DFT results

| compound | symmetry | case | functional | result |
|---|---|---|---|---|
| rutile VO$_{2}$ | #136 | TiO2 (rutile) type input geometry | MS2 | density of states N(E) averaged over approximately E$_{F}$ ± 0.4 eV 0.371 states/eV per atom; spin polarization near the Fermi level 99.44 %; largest single-site spin moment (m$_{max}$) 1.108 Bohr magnetons |
| WCoGe | #189 | antiferromagnetic order between adjacent (0001) planes | GGA-PBE | density of states N(E) averaged over approximately E$_{F}$ ± 0.4 eV 1.131 states/eV per atom; largest single-site spin moment (m$_{max}$) 0.000 Bohr magnetons; relative energy (reference: run with ferromagnetic initial moments) 8.17 meV per Co atom |